* TiN [Fm-3m], ordered alloy with Mn substituting for 1 of 8 Ti atoms, neutral Ti7MnN8 cell of symmetry Fm-3m, in tension along [100], other stresses relaxed: r²SCAN lateral strain ε<sub>lat</sub> normal to the plane containing the load axis and [010] at 1% longitudinal tensile strain -0.2 %, lateral strain ε<sub>lat</sub> normal to the plane containing the load axis and [010] at 2.5% longitudinal tensile strain -0.5 %, lateral strain ε<sub>lat</sub> normal to the plane containing the load axis and [010] at 5% longitudinal tensile strain -0.9 %, lateral strain ε<sub>lat</sub> normal to the plane containing the load axis and [010] at 7.5% longitudinal tensile strain -1.3 %, lateral strain ε<sub>lat</sub> normal to the plane containing the load axis and [010] at 10% longitudinal tensile strain -1.7 %, lateral strain ε<sub>lat</sub> normal to the plane containing the load axis and [010] at 12.5% longitudinal tensile strain -2.1 %
* NbAl<sub>3</sub> [I4/mmm], D0₂₂, ideal tension in [101], relaxed transverse and shear stresses: r²SCAN lateral strain ε<sub>lat</sub> normal to the plane containing the load axis and [010] at 15% longitudinal tensile strain -1.0 %, lateral strain ε<sub>lat</sub> normal to the plane containing the load axis and [010] at 17.5% longitudinal tensile strain -0.6 %, lateral strain ε<sub>lat</sub> normal to the plane containing the load axis and [010] at 20% longitudinal tensile strain 0.0 %
* ZrSi<sub>2</sub> [Cmcm], C49 structure with c < a < b, stretched along [001], all other stresses fully relaxed: r²SCAN (remark: past the first instability in r2SCAN) lateral strain ε<sub>lat</sub> normal to the plane containing the load axis and [100] at 10% longitudinal tensile strain -2.8 %, lateral strain ε<sub>lat</sub> normal to the plane containing the load axis and [100] at 12.5% longitudinal tensile strain -3.2 %, lateral strain ε<sub>lat</sub> normal to the plane containing the load axis and [100] at 15% longitudinal tensile strain -3.6 %, lateral strain ε<sub>lat</sub> normal to the plane containing the load axis and [100] at 17.5% longitudinal tensile strain -4.0 %, lateral strain ε<sub>lat</sub> normal to the plane containing the load axis and [100] at 20% longitudinal tensile strain -4.2 %, lateral strain ε<sub>lat</sub> normal to the plane containing the load axis and [100] at 22.5% longitudinal tensile strain -4.4 %
* Ru [Fm-3m], tensile axis ∥ [211], all other σ<sub>ij</sub> = 0: r²SCAN (remark: past the first instability in r2SCAN) transverse strain along [01-1] at 7.5% tensile strain -1.9 %, transverse strain along [01-1] at 10% tensile strain -2.4 %, transverse strain along [01-1] at 12.5% tensile strain -2.8 %, transverse strain along [01-1] at 15% tensile strain -3.2 %, transverse strain along [01-1] at 17.5% tensile strain -3.5 %, transverse strain along [01-1] at 19% tensile strain -3.7 %
* TiSi2 [Cmcm], C49 structure, axes a < c < b, in tension along [100], other stresses relaxed: r²SCAN lateral strain ε<sub>lat</sub> normal to the plane containing the load axis and [010] at 1% longitudinal tensile strain -0.3 %, lateral strain ε<sub>lat</sub> normal to the plane containing the load axis and [010] at 2.5% longitudinal tensile strain -0.7 %, lateral strain ε<sub>lat</sub> normal to the plane containing the load axis and [010] at 5% longitudinal tensile strain -1.3 %, lateral strain ε<sub>lat</sub> normal to the plane containing the load axis and [010] at 7.5% longitudinal tensile strain -2.0 %, lateral strain ε<sub>lat</sub> normal to the plane containing the load axis and [010] at 10% longitudinal tensile strain -2.6 %, lateral strain ε<sub>lat</sub> normal to the plane containing the load axis and [010] at 12.5% longitudinal tensile strain -3.3 %
* Al<sub>3</sub>Sc [Pm-3m], L1₂ structure, superimposed hydrostatic pressure of 4 GPa, [111] tension, other stresses relaxed, stress and strain relative to the pressurized cell: r²SCAN (remark: past the first instability in r2SCAN) lateral strain ε<sub>lat</sub> normal to the plane containing the load axis and [1-10] at 17.5% longitudinal tensile strain -1.6 %, lateral strain ε<sub>lat</sub> normal to the plane containing the load axis and [1-10] at 20% longitudinal tensile strain -1.7 %, lateral strain ε<sub>lat</sub> normal to the plane containing the load axis and [1-10] at 22.5% longitudinal tensile strain -1.8 %, lateral strain ε<sub>lat</sub> normal to the plane containing the load axis and [1-10] at 25% longitudinal tensile strain -2.0 %, lateral strain ε<sub>lat</sub> normal to the plane containing the load axis and [1-10] at 27.5% longitudinal tensile strain -2.0 %, lateral strain ε<sub>lat</sub> normal to the plane containing the load axis and [1-10] at 30% longitudinal tensile strain -2.0 %
* NbN [Fm-3m], in compression along [100], other stresses relaxed: r²SCAN (remark: in r2SCAN the structure is unstable, or nearly so, even before it's strained) ε<sub>trans</sub> along [010] at ε<sub>axial</sub> = −27% 22.2 %, ε<sub>trans</sub> along [010] at ε<sub>axial</sub> = −28% 23.8 %
* BAs [F-43m], compressed along the [110] axis, cell otherwise free to relax: r²SCAN ε<sub>trans</sub> along [001] at ε<sub>axial</sub> = −0.8% 0.2 %, ε<sub>trans</sub> along [001] at ε<sub>axial</sub> = −2% 0.4 %, ε<sub>trans</sub> along [001] at ε<sub>axial</sub> = −4% 0.9 %, ε<sub>trans</sub> along [001] at ε<sub>axial</sub> = −6% 1.3 %, ε<sub>trans</sub> along [001] at ε<sub>axial</sub> = −8% 1.8 %, ε<sub>trans</sub> along [001] at ε<sub>axial</sub> = −10% 2.1 %
* FeAl [Pm-3m], in tension along [110], other stresses relaxed: r²SCAN (remark: a lower, probably false magnetic state was set aside; run without spin, though a magnetic state lies lower at the highest stress) transverse strain along [001] at 1% tensile strain -0.5 %, transverse strain along [001] at 2.5% tensile strain -1.2 %, transverse strain along [001] at 5% tensile strain -2.2 %
* BaF2 [Fm-3m], fluorite-type structure, in tension along [100], other stresses relaxed: r²SCAN transverse strain along [010] at 15% tensile strain -4.2 %
* Mo [Im-3m], ordered alloy with Be substituting for 1 of 16 Mo atoms, uncharged Mo<sub>15</sub>Be ordered cell, symmetry Pm-3m, pulled along [100] under uniaxial stress: r²SCAN lateral strain ε<sub>lat</sub> normal to the plane containing the load axis and [010] at 1% longitudinal tensile strain -0.3 %, lateral strain ε<sub>lat</sub> normal to the plane containing the load axis and [010] at 2.5% longitudinal tensile strain -0.7 %, lateral strain ε<sub>lat</sub> normal to the plane containing the load axis and [010] at 5% longitudinal tensile strain -1.3 %, lateral strain ε<sub>lat</sub> normal to the plane containing the load axis and [010] at 7.5% longitudinal tensile strain -2.0 %, lateral strain ε<sub>lat</sub> normal to the plane containing the load axis and [010] at 10% longitudinal tensile strain -2.7 %, lateral strain ε<sub>lat</sub> normal to the plane containing the load axis and [010] at 12.5% longitudinal tensile strain -3.5 %
* W [Im-3m], ordered alloy with Si substituting for 1 of 16 W atoms, uncharged W<sub>15</sub>Si ordered cell, symmetry Pm-3m, pulled along [100] under uniaxial stress: r²SCAN transverse strain along [010] at 14% tensile strain -4.4 %, transverse strain along [010] at 15% tensile strain -4.8 %, transverse strain along [010] at 16.2% tensile strain -5.3 %, transverse strain along [010] at 17.5% tensile strain -5.8 %